| compound | space group | method | result |
|---|---|---|---|
| KNi2P2 | C2/m | r²SCAN+rVV10 | formation energy -0.6 eV/atom |
| In₂TeCl₆ | Fm-3m, no. 225 | r²SCAN+rVV10 | density 3.79 g/cm³; energy above competing phases 398 meV/atom; cohesive energy 2.64 eV/atom |